Simulation summary

compound & symmetry & case & theory & formation energy from the elements [eV per atom] \\
\hline
NbFeBa3O7 & I4mm & - & DFT-r2SCAN & -2.85 \\
KPbNbTcO6 & F-43m & - & DFT-r2SCAN & -2.14 \\
ReErSi3 & P63/mmc & - & DFT-r2SCAN & -0.42 \\
TlCl2 & R3m & - & r2SCAN+rVV10 & -0.93 \\
LiAlS2 & I-42d & - & DFT-HSE06 & -1.43 \\
ScReZn & R3m & - & DFT-r2SCAN & -0.34 \\
MoTaS & P4/nmm & - & r2SCAN+rVV10 & -0.41 \\
FePd2Te2 & Ibam & no spin & DFT-r2SCAN & -0.11 \\